First-principles data

When titanium dioxide in P3121, No. 152 (+1% strain along the [11-20] axis, no transverse cell relaxation) is calculated with DFT (r2SCAN), the avg. NN distance r_NN is 1.812 Å, the shortest Ti nearest-neighbour distance is 1.811 Å and the first-shell Ti bond distance (max.) is 1.813 Å.